Computed values

The (001) surface of BiSn₅Mg₆ (Immm) (14.5 Å film) was studied in r²SCAN (remark: doubtful: the cells may differ in a second way, such as a distortion that only some of them made, so their differences needn't come from the stated change), where its DOS within ~0.2 eV of EF equals 0.394 states/eV per atom.
A neutral Sn self-interstitial (Snᵢ) in Sn₂FeZr₆ (P6̄2m) (27-atom cell, from the pure elements) was studied in r²SCAN, where its formation energy equals 1.97 eV.
Within r²SCAN, Al₃GaInN₅ (Cm) is found to have a lattice constant a of 10.60 Å, a cell length b of 3.186 Å and a lattice constant c of 7.848 Å.
Within HSE, AlSiO₃ (P3̄1m) is found to have a bulk modulus of 167 GPa.
VSe₂N₃Cl₂ (P1̄) was studied in PET-OMat-S+D3(BJ) (machine-learned potential), where its GH equals 11.74 GPa, its Young's modulus E in the Hill approximation equals 28.90 GPa, its maximum zone-centre vibrational frequency of the computational cell equals 972.7 cm⁻¹ and its Poisson's ratio from the Hill-averaged bulk and shear moduli equals 0.231.
Within GGA-PBEsol, S-site As (As_S) (site 1 of 3) in a sheet of Pt₂Hf₂S₃Se₅ (1 in 9) (remark: doubtful) is found to have a calculated largest energy gap near the Fermi level of 0.269 eV.
Cd substituting for Te (site 1 of 5) in Ga7Te10 (R32) (1 in 20) was studied in GGA-PBEsol, where its lattice constant a equals 14.18 Å, its lattice constant c equals 17.52 Å, its average distance from the impurity site to the 3 nearest atoms equals 2.723 Å and its per-atom volume change ΔV/V0 equals -2.766 %.
Within SevenNet-0 (machine-learned potential), Zn₅MnZr₅Hf (Imm2) is found to have a maximum zone-centre vibrational frequency of the computational cell of 169.8 cm⁻¹ and a Zr₆MnZn₅–Hf₆MnZn₅ mixing energy (Immm endmembers as reference) of -4.916 meV atom⁻¹.
Sn substituting for Ga in ReGaSi (P4/nmm) (1 in 16) was studied in AM05, where its calculated highest occupied to lowest unoccupied eigenvalue gap equals 0.000 eV.
Within optB88-vdW, a neutral Mg vacancy defect (v_Mg) in ZnMgSSe (P6₃mc) (32-atom cell) (remark: doubtful: the moment doesn't fit the electron count, so bands are partly filled on this k-mesh) is found to have a total spin moment per cell of 1.448 Bohr magnetons and a highest spin moment of any atom of 0.294 Bohr magnetons.
NbTaS₄ (I4₁md) was studied in MS1 (remark: doubtful: it includes the strain energy of another functional's geometry), where its NbS₂–TaS₂ mixing energy (P42/mnm endmembers as reference) equals -3.329 meV atom⁻¹.
A neutral In vacancy defect (v_In) in SnInAg₅ (C2/c) (28-atom cell, from the pure elements) was studied in HSE (remark: doubtful: it includes the strain energy of another functional's geometry), where its formation energy equals 1.01 eV.
Within r2SCAN+SOC, the (112̄0) surface of Sn₂Rh₄YCa (P6̄m2) (11.1 Å film) is found to have a DOS within ~0.2 eV of EF of 0.624 states/eV per atom.
Br-site Te (Te_Br) in Ba₂F₂BrI (P4mm) (1 in 4) was studied in LDA, where its total spin moment per cell equals 1 Bohr magnetons.
Within OFR2, a neutral Ga vacancy (site 4 of 6) in Ga6N5Sb (Pm) (24-atom cell, from the pure elements) (remark: doubtful: it includes the strain energy of another functional's geometry) is found to have a formation energy of 3.95 eV.
The (001) surface of GaKH₂ (Cmcm) (13.5 Å film) was studied in GGA-PBEsol, where its surface energy σ equals 0.60 J m⁻².